DFT results

* tetragonal Ni3PdFeCu3 in P4mm, No. 99: SevenNet-l3i5 (machine-learned potential) bulk modulus B_0 136 GPa
* tetragonal TiHfSi in P4/nmm, No. 129: HSE06 bulk modulus B_0 124 GPa
* tetragonal Ir5CrV4 in P4/mmm, No. 123: MACE-MPA-0 (machine-learned potential) bulk modulus B_0 270 GPa
* orthorhombic CaRbClBr2 in Cmcm, No. 63, on the lattice of KCaClBr2: PET-MAD-S 1.6 (machine-learned potential) bulk modulus B_0 27 GPa
* cubic KCs2AsF6 in Fm-3m, No. 225: vdW-DF3-opt1 bulk modulus B_0 40 GPa
* TlGaSeTe in R3m: r2SCAN+D3(BJ) bulk modulus B_0 25 GPa
* MgY2GaO in P4/mmm: MACE-MPA-0 (machine-learned potential) bulk modulus B_0 83 GPa
* CsTlCu2Br4 in I222: PBEsol bulk modulus B_0 9 GPa
* trigonal NbHfCS in P3m1, No. 156: MACE-MPA-0 (machine-learned potential) bulk modulus B_0 185 GPa
* PbFBr in Cmcm, started as Cmcm: rVV10 bulk modulus B_0 23 GPa
* orthorhombic CdAg2GeSeTe3 in Aem2, No. 39, Cm order with 42% unlike pairs: PET-OMat-S (machine-learned potential) bulk modulus B_0 39 GPa
* cubic ZnKRbS in F-43m, No. 216: AM05+U bulk modulus B_0 17 GPa
* CuCd2ScTe4 in I-42m: PBEsol bulk modulus B_0 47 GPa
* trigonal PtCo2La6 in P-31m, No. 162, on the lattice of La6Co2Ni: r2SCAN bulk modulus B_0 24 GPa
* tetragonal NiRhP in P4/nmm, No. 129: LDA bulk modulus B_0 273 GPa
* LaH2Br in R-3m: vdW-DF2 bulk modulus B_0 30 GPa